With r2SCAN+rVV10, we obtain for NaRb2S4V in Fddd an E_f of -1.31 eV atom⁻¹.
Calculations on La2IrZn2 in C2/m with DFT-r2SCAN yield a mean La Bader volume of 24.5 Å³, a mean Ir Bader volume of 26.5 Å³ and a mean Zn Bader volume of 21.7 Å³.
Calculations on Al3Au3Y in P21/m with DFT-r2SCAN yield an imaginary part of the dielectric constant due to interband transitions at 0.5 eV of 71, an imaginary part of the dielectric constant due to interband transitions at 0.75 eV of 49, an imaginary part of the dielectric constant due to interband transitions at 1 eV of 44, an imaginary part of the dielectric constant due to interband transitions at 1.25 eV of 28, an imaginary part of the dielectric constant due to interband transitions at 1.5 eV of 20 and an imaginary part of the dielectric constant due to interband transitions at 2 eV of 16.
With DFT-r2SCAN, we obtain for CaV2Ir2 in I4/mmm an E_f of -0.51 eV atom⁻¹.
Calculations on KCaAl2F9 in C2221 with r2SCAN shifted to the HSE06 gap yield a photon energy at which the direct absorption coefficient reaches 1 μm⁻¹ of 10.09 eV, a theoretical optical absorption onset relative to Eg of 0.34 eV, a photon energy at which the direct absorption coefficient reaches 10 μm⁻¹ of 10.72 eV, an α_dir(589 nm) of 0.00 per μm and an ideal solar cell efficiency for a 0.5 μm thick absorber with direct absorption only of 0.0 %.
With r2SCAN+rVV10 shifted to the HSE06 gap, we obtain for Cl4CuRb in C2/c a long-wavelength refractive index of 2.15, an ε∞ of 4.63, a refractive index at 589 nm of 2.93, a double refraction at long wavelengths of 0.416, a refractive-index anisotropy at 589 nm of 0.946 and a photon energy at which the direct absorption coefficient reaches 1 μm⁻¹ of 1.90 eV.
Calculations on ScIr4Ge2 in P42/mnm with DFT-r2SCAN yield a number of 3d electrons per scandium atom in filled states of 1.8, a scandium 3d band centre (filled states only, Fermi level at zero) of -2.46 eV, a number of 5d electrons per iridium atom in filled states of 8.0, an iridium 5d band centre (filled states only, Fermi level at zero) of -3.51 eV, a number of 4s electrons per germanium atom in filled states of 1.4 and a germanium 4s band centre (filled states only, Fermi level at zero) of -10.43 eV.
Calculations on MgO6Si2V in C2/c with DFT-HSE06 yield a theoretical lowest direct bandgap of 3.59 eV.
Calculations on Al4Ir5Zn in P4/mmm with DFT-r2SCAN yield an unscreened plasma frequency of 4.92 eV, a root mean square (RMS) electron velocity on the Fermi surface of 10.3 ×10⁵ m/s, a bulk resistivity × electron mean free path of 21.5 ×10⁻¹⁶ Ω m², a min. plasma freq. of 4.54 eV, a maximum plasma frequency of 5.10 eV and a product of resistivity and electron mean free path along the most favourable axis of 19.7 ×10⁻¹⁶ Ω m².
With r2SCAN+rVV10, we obtain for La5SbSe4 in Immm a spectral position of the reflectivity minimum of 670 nm and a dip reflectance of 17 %.
With DFT-r2SCAN, we obtain for CuO6RhSr2 in I4/m a number of 3d electrons per copper atom in filled states of 9.1, a copper 3d band centre (filled states only, Fermi level at zero) of -3.08 eV, a number of 4d electrons per rhodium atom in filled states of 6.6, a rhodium 4d band centre (filled states only, Fermi level at zero) of -4.87 eV, a number of 2p electrons per oxygen atom in filled states of 5.0 and an oxygen 2p band centre (filled states only, Fermi level at zero) of -2.86 eV.
Calculations on MgTiZn3 in P-1 with DFT-r2SCAN yield a net magnetic moment μ of 0.00 Bohr magnetons per atom.
Calculations on C26H28N4O10 in P-1 with r2SCAN+rVV10 yield a mean net atomic charge of C from Bader analysis of 0.55 e, a mean net atomic charge of H from Bader analysis of 0.12 e, a mean net atomic charge of O from Bader analysis of -1.23 e and a mean net atomic charge of N from Bader analysis of -1.29 e.
With DFT-r2SCAN, we obtain for Sc9In2Al in P4/mmm a mean atomic volume of 22.8 Å³ per atom.
Calculations on YAl2Si2 in P-3m1 with DFT-r2SCAN yield a compression modulus of 83 GPa.
Calculations on Co2InY2 in Immm with DFT-r2SCAN yield a 450 nm reflectance of 54 %, a 550 nm reflectance of 52 %, a 633 nm reflectance of 54 % and a 650 nm reflectance of 55 %.